{"formula": "tetragonal CaLaRh2", "sg": "P4/mmm, No. 123", "xc": "HSE03+SOC", "remark": "doubtful", "near-Fermi-level density of states (DOS, window half-width ≈ 0.2 eV) [states/eV per atom]": 0.409, "average Fermi velocity [10⁵ m/s]": 5.177}
{"formula": "Nb2Mn3Sn", "sg": "R-3m", "xc": "r2SCAN+rVV10", "near-Fermi-level density of states (DOS, window half-width ≈ 0.2 eV) [states/eV per atom]": 0.731, "spin polarisation in the vicinity of the Fermi level [%]": -4.56, "maximum local spin moment [μB]": 2.569}